RuCpEt(CO)2 adsorbed on bare TiN(100), molecularly adsorbed at 0.86 per nm² by rev-vdW-DF2 => length of the shortest adsorbate-to-surface O-Ti bond 2.14 Å